{"formula": "tetragonal BaScSiF", "sg": "#129", "case": "-1.5% (100) biaxial strain", "xc": "MACE-MPA-0 (machine-learned potential)", "lowest optical phonon at the zone centre (negative if imaginary) [cm⁻¹]": 60.05}
{"formula": "tetragonal ordered Mg0.75Cd0.25Te", "sg": "#115", "xc": "PBEsol+SOC", "lowest optical phonon at the zone centre (negative if imaginary) [cm⁻¹]": 34.65}
{"formula": "trigonal In3Al3NP5", "sg": "#156", "case": "under 3 GPa pressure", "xc": "PET-OMat-S (machine-learned potential)", "lowest optical phonon at the zone centre (negative if imaginary) [cm⁻¹]": 35.76}
{"formula": "trigonal GePb2Te3", "sg": "#164", "xc": "DFT-HSE06", "lowest optical phonon at the zone centre (negative if imaginary) [cm⁻¹]": -52.43}
{"formula": "orthorhombic Ni2CoIn3 intermetallic", "sg": "#65", "xc": "MACE-MPA-0 (machine-learned potential)", "lowest optical phonon at the zone centre (negative if imaginary) [cm⁻¹]": 48.11}
{"formula": "CaIrB", "sg": "P-6m2", "xc": "N12", "lowest optical phonon at the zone centre (negative if imaginary) [cm⁻¹]": 138.2}
{"formula": "BaCu2P4", "sg": "I4/mmm", "xc": "DFT-PBEsol", "lowest optical phonon at the zone centre (negative if imaginary) [cm⁻¹]": 71.94, "resistivity from phonons at 300 K (in the basal plane) [μΩ cm]": 59.88, "resistivity from phonons at 300 K (along c) [μΩ cm]": 95.69, "electron-phonon coupling constant λ": 0.535, "electrons' mean free path at 300 K [nm]": 7.439}
{"formula": "Y3LuO6", "sg": "P3m1", "xc": "DFT-r2SCAN", "lowest optical phonon at the zone centre (negative if imaginary) [cm⁻¹]": 73.68, "mean lattice thermal conductivity at 300 K [W/(m K)]": 3.625, "lattice thermal conductivity across the c axis at 300 K [W/(m K)]": 4.003, "lattice thermal conductivity along the c axis at 300 K [W/(m K)]": 2.871, "mean lattice thermal conductivity at 300 K with a single isotope of each element [W/(m K)]": 3.627}